crystal & theory & electron Schottky barrier [eV] \\
\hline
TiAl(101) on an YF$_3$(010) substrate & r2SCAN+rVV10 with HSE06 band edges & 3.04 \\